Calculated properties

Compound  Symmetry  Method  Electron mass (at 7° from a) [m_e]  Electron mass (at 19° from the normal to the ac plane) [m_e]
Tl2GaVCl6  P-1  r²SCAN+U+rVV10  2.4  7.0